{"compound": "reaction SiH3Cl* → SiH3* + Cl* on Si-terminated MnP-type RhSi(011) (axes b < a < c) precovered with 4.4 PF3 per nm²", "system": "periodic surface cell of 1.58 square nanometres", "method": "rev-vdW-DF2", "remark": "not checked against measurements; an adsorbed state may be short-lived", "ΔEr (each adsorbed species calculated separately) [eV]": -0.43}
{"compound": "amorphous oxide with a metal composition of In:Ga:Zn = 1:3:2", "system": "O atom (neighbours Ga at 1.92 Å (which has 4 O), Ga at 1.94 Å (4 O), Zn at 2.01 Å (3 O), Zn at 2.07 Å (4 O); 3.51 Å from the defect) at an O vacancy holding one H (charge +1; as H on metal; the missing O was bonded to 1 Ga and 3 Zn; nearest metals Zn at 1.9 Å, Zn at 1.9 Å, Ga at 2.4 Å, Zn at 3.0 Å and Ga at 3.4 Å)", "method": "LAK ΔSCF on r2SCAN geometries", "remark": "not checked against measurements; a learned potential made the glass; without the cell's charged background, about 0.2 eV higher per unit of positive charge", "ΔEB(O 1s) with respect to the pristine-film O average [eV]": 0.88}
{"compound": "hafnium(IV) silicate", "space_group": "I4₁/amd", "system": "N_O–N_O, charge +1, spin 1/2, about C1 symmetry, nucleus: N with 1 N at 1.37 Å, 1 Si at 1.76 Å and 2 Hf at 2.25 to 2.39 Å, part of the defect, 1.37 Å from the atom with the most spin", "method": "HSE", "remark": "a lower, rearranged state exists", "l = 1 component of the spin population in the atom's PAW sphere [electrons]": 0.145}
{"compound": "wurtzite aluminium nitride", "system": "Ti_Al center, μ_tot(q = +1) = 0 μB, μ_tot(q = 0) = 1 μB", "method": "DD-r2SCAN", "remark": "such values missed their lab check", "structural relaxation energy of the q = +1 state from the atomic positions of the q = 0 state [eV]": 0.91, "Huang–Rhys factor for lattice relaxation after the charge-state change 0 → +1, evaluated in charge state +1": 11, "ħω_eff, charge state q = +1, along the +1/0 configuration coordinate [meV]": 78, "structural relaxation energy of the q = 0 state from the atomic positions of the q = +1 state [eV]": 0.91, "Huang–Rhys factor for lattice relaxation after the charge-state change +1 → 0, evaluated in charge state 0": 12, "ħω_eff, charge state q = 0, along the +1/0 configuration coordinate [meV]": 72}